Calculations on PtMoTe4 (C2/m) with r²SCAN+rVV10 yield a mass density of 8.546 g/cm^3, a mean nearest-neighbour distance of 2.710 Å, a lattice parameter a of 13.49 Å, a lattice parameter b of 3.750 Å, a unit-cell parameter c of 7.060 Å and a conventional unit cell angle β of 119.3 °.

With r2SCAN, we obtain for Sn2GeTe3 (C2/c) (remark: doubtful: the gap is so narrow that the bands may be crossed or inverted) a computed minimum vertical band gap of 0.076 eV.

With r²SCAN+rVV10, we obtain for NaBa4Ta3O12 (Im-3m) (+4.5% shear strain between [110] and [001]) (remark: doubtful: the result may have an error that comes from the set-up or the analysis) a direction-averaged hole mass mh (harmonic mean) of 1.075 m₀.

With EAM (force field), we obtain for rhombohedral intermetallic Au3Cu2 (#166) (remark: without LO-TO splitting) a highest phonon wavenumber at q = 0 (without LO–TO splitting) of 218 1/cm.

With PBEsol, we obtain for rhombohedral In6WO12 (indium tungsten oxide) (#148) (+1.6% isotropic strain within the (10-10) plane) (remark: doubtful) a direction-averaged hole mass mh (harmonic mean) of 6.151 m₀.

Calculations on trigonal Sr3MgFe2O9 (strontium magnesium iron oxide) (#164) (-4.5% isotropic strain within the (0001) plane) with PBEsol yield a volume per atom of 10.6 Å^3/atom.

Calculations on rhombohedral AcCuF6 (actinium copper fluoride) (#166) with HSE06 (remark: not the ground state) yield a lattice parameter a of 7.161 Å, a unit-cell parameter c of 6.885 Å, a mass density of 6.591 g/cm^3 and a mean nearest-neighbour distance of 1.978 Å.

With PBEsol+U, we obtain for BaNpO3 (Pm-3m) (remark: doubtful) a bulk modulus of 118 GPa.

With MS1, we obtain for orthorhombic intermetallic Ag4Co (#72) (+1.5% strain along [100], no Poisson relaxation) a density of electronic states g(E) within roughly 0.2 eV on either side of the Fermi level of 0.365 states/eV per atom, a spin polarization near the Fermi level of -21.85 % and a largest on-site spin moment of 2.010 Bohr magnetons.

Calculations on ZrOsCoGa (F-43m) with PET-OMat-S (machine-learned potential) yield a formation energy from the elements of -0.35 eV per atom.

With r²SCAN+SOC, we obtain for tetragonal intermetallic WRuCu (#107) (in the NbRuCu lattice) a density of electronic states g(E) within roughly 0.2 eV on either side of the Fermi level of 0.670 states/eV per atom, a largest on-site spin moment of 0.463 Bohr magnetons and a largest single-atom μ_orb (magnitude) of 0.035 Bohr magnetons.

Calculations on Ir5Zn3 (Cmmm) with PBEsol yield a mean nearest-neighbour distance of 2.660 Å, a lattice parameter a of 7.399 Å, a lattice parameter b of 7.821 Å, a unit-cell parameter c of 3.831 Å and an Ir-site bond length averaged over the 12 nearest neighbours of 2.697 Å.